According to HSE06, SnTi₇Pb₈O₃₂ (Fmm2) has a volume of 12 Å3/atom.
According to HSE06, KNaNdTaO5 (P4/nmm) (remark: 4f moments left out) has a magnetic moment per atom of 0.0 Bohr magnetons per atom.
At the a search for surface states (r²SCAN+rVV10) level, chalcopyrite MgSiP2 (I-42d) (remark: may differ on a face or cut of like energy) shows a surface band gap (semilocal DFT) of 1.38 eV.
At the r²SCAN+U level, Zr₂MnMgO₆ (R3) shows a mass density of 4.97 g/cc and a ΔE vs. competing phases of 56 meV/atom.